harmonic transition-state theory on RPBE//rev-vdW-DF2 gives the ring-opening step cyclo[C(CC)CCCHCH]* → CHCHC(CC)CC* on Al/Ru-terminated RuAl(110) a log10(k_f/s⁻¹) at 200 °C of -1.6, a log10(k_f/s⁻¹) at 300 °C of 1.1, a log10(k_f/s⁻¹) at 400 °C of 2.9 and a log10(k_−1/s⁻¹), reverse step, T = 300 °C of 6.8.